Q: What does r²SCAN, with faces that a learned potential relaxed and DFT didn't give for NdCuO2 in P63/mmc (face: (1 0 4))?
A: The 5 nm particle formation energy from slabs optimized with a machine learning potential rather than DFT is -2.302 eV atom⁻¹.

Task: estimate the r²SCAN, with faces that a learned potential relaxed and DFT didn't result for Ta3S2 in P21.
Answer: 5 nm particle formation energy from slabs optimized with a machine learning potential rather than DFT -0.701 eV atom⁻¹

Task: estimate the r²SCAN, with faces that a learned potential relaxed and DFT didn't result for PbSb2O6 in P-31m.
Answer: 5 nm particle formation energy from slabs optimized with a machine learning potential rather than DFT -1.442 eV atom⁻¹

Q: What does r²SCAN, with faces that a learned potential relaxed and DFT didn't give for Sm2O3 in Cmc21?
A: The 5 nm particle formation energy from slabs optimized with a machine learning potential rather than DFT is -3.542 eV atom⁻¹.

Q: What does r²SCAN, with faces that a learned potential relaxed and DFT didn't give for BaLaF5 in R-3m?
A: The 5 nm particle formation energy from slabs optimized with a machine learning potential rather than DFT is -4.266 eV atom⁻¹.

Task: estimate the r²SCAN, with faces that a learned potential relaxed and DFT didn't result for BaSeO3 in P21/m.
Answer: 5 nm particle formation energy from slabs optimized with a machine learning potential rather than DFT -2.000 eV atom⁻¹

Task: estimate the r²SCAN, with faces that a learned potential relaxed and DFT didn't result for NdPO4 in P21/c.
Answer: 5 nm particle formation energy from slabs optimized with a machine learning potential rather than DFT -3.158 eV atom⁻¹

Q: What does r²SCAN+rVV10, with faces that a learned potential relaxed and DFT didn't give for Y4C2PI in R-3m?
A: The 5 nm particle formation energy from slabs optimized with a machine learning potential rather than DFT is -0.910 eV atom⁻¹.

Task: estimate the r²SCAN, with faces that a learned potential relaxed and DFT didn't result for CaNdNi2 in P3m1.
Answer: 5 nm particle formation energy from slabs optimized with a machine learning potential rather than DFT -0.024 eV atom⁻¹

Q: What does BEEF-vdW, with faces that a learned potential relaxed and DFT didn't give for Zr2HSe in P3m1 (face: (0 0 1))?
A: The 5 nm particle formation energy from slabs optimized with a machine learning potential rather than DFT is -0.519 eV atom⁻¹.